DFT results

compound & symmetry & system & theory & remark & result \\
\hline
LiScO2 & I41/amd & O vacancy & r2SCAN with HSE06 band edges & further charges may be stable & transition level above valence band (+2/+1) 3.24 eV; transition level below conduction band (+2/+1) 2.52 eV; transition level above valence band (+1/0) 4.28 eV; transition level below conduction band (+1/0) 1.47 eV \\
stannite SnBeCu$_{2}$S$_{4}$ & - & $\mathrm{N_{S}}$ & r2SCAN with HSE06 band edges & - & transition level above valence band (0/-1) 0.80 eV; transition level below conduction band (0/-1) 0.36 eV \\
monoclinic Bi$_{2}$Se$_{3}$O$_{10}$ & C2/c, monoclinic & $\mathrm{N_{O}}$, 8f site, fractional coordinates 0.21, 0.4, 0.02 & hybrid DFT (HSE06) & - & transition level above valence band (+3/+2) 1.44 eV; transition level below conduction band (+3/+2) 3.55 eV \\
tetragonal Sr$_{4}$As$_{2}$O & I4/mmm, tetragonal & $\mathrm{C_{As}}$ & r2SCAN+rVV10 with HSE06 band edges & - & transition level above valence band (+1/0) 0.43 eV; transition level below conduction band (+1/0) 1.40 eV; transition level above valence band (0/-1) 1.11 eV; transition level below conduction band (0/-1) 0.72 eV \\
monoclinic InGaZnO$_{4}$ (indium gallium zinc oxide) & P2/m, monoclinic & $\mathrm{Va_{O}}$–$\mathrm{Al_{Ga}}$ pair, modeled as an ordered alloy & PBE0 & - & transition level above valence band (+2/0) 2.93 eV \\
eulytite-type BGO & - & $\mathrm{Sb_{Ge}}$ & r2SCAN with HSE06 band edges & - & transition level above valence band (+1/-1) 2.56 eV; transition level below conduction band (+1/-1) 2.39 eV \\
monoclinic dibarium magnesium disilicate & - & $\mathrm{N_{O}}$, Wyck. 4e, frac. coords [0, 0.33, 0.25] & hybrid DFT (HSE06) & - & transition level above valence band (+1/0) 0.80 eV; transition level below conduction band (+1/0) 5.45 eV; transition level above valence band (0/-1) 2.29 eV; transition level below conduction band (0/-1) 3.96 eV \\
BiInS3 & Pnma & interstitial H & hybrid DFT (HSE06) & - & transition level above valence band (+1/0) 2.13 eV; transition level below conduction band (+1/0) 0.04 eV \\
monoclinic Y$_{3}$LuO$_{6}$ & C2, monoclinic & $\mathrm{Va_{O}}$, direct coordinates 0.14 0.38 0.26, Wyckoff symbol 4c & r2SCAN with HSE06 band edges & - & transition level above valence band (+2/+1) 3.00 eV; transition level below conduction band (+2/+1) 2.59 eV; transition level above valence band (+1/0) 4.12 eV; transition level below conduction band (+1/0) 1.48 eV; transition level above valence band (0/-1) 5.33 eV; transition level below conduction band (0/-1) 0.27 eV \\
alpha-BeCl2 & Ibam & S on Cl's site & DD-RSH-CAM & - & transition level above valence band (+1/0) 2.81 eV; transition level below conduction band (+1/0) 7.33 eV; transition level above valence band (0/-1) 5.07 eV; transition level below conduction band (0/-1) 5.08 eV \\
Ba2MgGa2P4 & C2/m & K on Ba's site & r2SCAN with HSE06 band edges & Its formation energy is below zero at every Fermi level, so either the crystal takes up this defect in bulk, or a competing phase that would limit it isn't listed & transition level above valence band (+1/-1) 0.57 eV; transition level below conduction band (+1/-1) 0.34 eV \\
Sn(SO3)2 & P21/c & O vacancy, site 4e at 0.27 0.16 0.21 & r2SCAN with HSE06 band edges & - & transition level above valence band (-1/-2) 3.60 eV; transition level below conduction band (-1/-2) 0.78 eV \\
orthorhombic AgBaP$_{3}$O$_{9}$ & P2$_{1}$2$_{1}$2$_{1}$, orthorhombic & $\mathrm{Ba_{Ag}}$ & hybrid DFT (HSE06) & - & transition level above valence band (+1/-1) 3.84 eV; transition level below conduction band (+1/-1) 1.29 eV \\
tetragonal AgBaSF & P4/nmm, tetragonal & $\mathrm{Ni_{Ag}}$ & hybrid DFT (HSE06) & - & transition level above valence band (+1/0) 1.19 eV; transition level below conduction band (+1/0) 1.33 eV \\
fergusonite lanthanum orthoniobate & - & $\mathrm{Zr_{La}}$ & r2SCAN with HSE06 band edges & further charges may be stable & transition level above valence band (+1/0) 4.31 eV; transition level below conduction band (+1/0) 1.05 eV \\
monoclinic TiHf$_{2}$S$_{6}$ & C2/m, monoclinic & $\mathrm{Al_{Hf}}$ & hybrid DFT (HSE06) & - & transition level above valence band (+1/-1) 0.29 eV; transition level below conduction band (+1/-1) 1.02 eV \\